First-principles data

According to r²SCAN, Y6ScInN8 (P2/m) (+0.8% uniaxial strain along [100]) has a m_e* of 0.28 mₑ.
At the HSE06 level, trigonal Ac₂O₃ (P3̄m1) shows a unit cell dimension a of 4.077 angstrom, a c lattice constant of 6.319 angstrom, a ρ of 9.166 g/cc, a mean distance to the closest neighbouring atom of 2.527 angstrom, a minimum first-shell coordination distance d_min of O of 2.454 angstrom and a distance from oxygen to the furthest atom in its first coordination sphere of 2.822 angstrom. Experiment gives it a = 4.08, c = 6.3 Å (hexagonal) and a density of 9.19 g/cm³ (printed as specific gravity).
At the GLLB-SC level, rhombohedral Cd₃BeTeSe₃ (R3m) shows a hole eff. mass (directional harmonic avg.) of 0.388 mₑ.
According to PET-MAD-S 1.6 (machine-learned potential), anti-CdI2-type Ta₂C has a C44 of 100.5 GPa, a Poisson's ratio (Voigt–Reuss–Hill average) of 0.285, an isotropic aggregate V_P of 5.245 km/s, a polycrystalline shear wave velocity of 2.874 km/s and a Θ_D (elastic) of 397.5 K.